Simulation summary

monoclinic HfO2, oxygen divacancy, charge -3, spin 1/2, on the O site with 4 Hf at a mean 2.20 Å and the O site with 4 Hf at a mean 2.20 Å, about Ci symmetry, nucleus: Hf with 6 O at 2.06 to 2.28 Å, 3.36 Å from the atom with the most spin, mean of 2 alike / PBEsol on HSE06 geometries (remark: hardly checked against measurements for such a metal; the orbital term is left out, and may be large; the isotropic part lacks core polarization) / ¹⁷⁷Hf isotropic hyperfine parameter a_iso 20.3 MHz / ¹⁷⁷Hf anisotropic hyperfine parameter b (A∥ = a + 2b) 1.96 MHz